Within r2SCAN meta-GGA, the (110) surface of HfAlC2 [P4/mmm] (13.5 Å film) is found to have an electron work function of 4.3 eV. V substituting for Ti (site 3 of 3) in Ti3Ta2NbRu6 [Fmm2] (1 in 6) was studied in mBEEF, where its mean density of states in a window of roughly ±0.4 eV centred on E$_F$ equals 0.960 states/eV per atom, its spin polarization near the Fermi level equals 13.27 %, its total spin moment per cell equals 2.746 μ_B and its largest atomic spin magnetic moment equals 2.004 μ_B. Within r2SCAN meta-GGA, an Au$_6$GeSr(10$\bar{1}$0) slab [#166] (9.9 Å thin film) is found to have an electron work function of 4.3 eV. Within GGA-PBEsol, a neutral oxygen vacancy defect (next to 2 Ti) in tetragonal perovskite barium metatitanate (30 atoms per supercell) (remark: doubtful: the cell, or its vacuum, may be too small for this result) is found to have an average nearest-neighbor outward relaxation at the defect site of 0.097 Å and a maximum host-atom displacement Δr$_{max}$ of 0.141 Å. Within HSE06 hybrid DFT, an Ag$_3$Co$_4$Ir(11$\bar{2}$0) slab [#156] (4.0 Å thin film) (remark: doubtful) is found to have a spin polarization near the Fermi level of 26.82 %. A 2D form of H$_2$ILa [#166] (2 ML) was studied in r²SCAN+D3(BJ), where its CBM effective mass equals 1.40 m₀. Within DFT-LDA, a neutral arsenic vacancy defect (site 3 of 7) in As$_7$Ga$_2$In$_5$ [#160] (42 atoms per supercell) is found to have a computed ε(lowest unoccupied) − ε(highest occupied) of 0.000 eV. In$_4$Sn$_5$ [#12] was studied in HSEsol, where its computed energy gap equals 0.0 eV. Within r²SCAN+D3(BJ), a neutral cadmium vacancy defect in Al$_2$CdO$_6$Sn [#146] (40 atoms per supercell) is found to have a total spin moment per cell of 2 μ_B and a largest atomic spin magnetic moment of 0.371 μ_B. A neutral oxygen interstitial in Cu$_2$Rh$_3$Y [#191] (36-atom supercell, referenced to the pure elements) was studied in GGA-PBEsol, where its ΔE$_f$ equals -2.0 eV. Within r²SCAN+rVV10, a CTiV(100) slab [#119] (8.2 Å thin film) is found to have a mean density of states in a window of roughly ±0.2 eV centred on E$_F$ of 0.643 states/eV per atom. Neutral palladium on the scandium site (14-fold site) in Ag$_2$PdSc$_3$ [#123] (24 atoms per supercell) was studied in r2SCAN meta-GGA, where its average nearest-neighbor outward relaxation at the defect site equals -0.015 Å and its maximum host-atom displacement Δr$_{max}$ equals 0.483 Å. Within PBEsol+D3, a Cd$_2$MgS$_2$Se(100) slab [#44] (6.2 Å thin film) is found to have an ionization energy of 6.0 eV. The (110) surface of MgHf4Zn [P4/mmm] (8.9 Å film) was studied in r2SCAN meta-GGA, where its surface energy equals 1.9 J m⁻². BeMg$_3$Po$_4$ [#215] was studied in r2SCAN meta-GGA, where its transverse sound velocity v$_t$ of the polycrystalline aggregate equals 1.607 km/s and its Debye temperature from elastic wave velocities equals 165.8 K. BaBr$_2$O$_6$ [#15] was studied in r²SCAN+rVV10, where its computed energy gap equals 4.7 eV.